Computed values

We ran HSE06 on a Si dangling bond (backed by two Si and one Ge) with Sb in place of the Si near the interface of SiO2 on Si0.5Ge0.5(001) strained to Si (0.8 Å into the Si0.5Ge0.5 from interface 2) (remark: one site in one model; not checked against measurements) and found that its passivation reaction energy (negative if exothermic) exchanging atoms with rhombohedral Sb and Si (Fermi level at mid-gap of Si0.5Ge0.5) is -1.06 eV.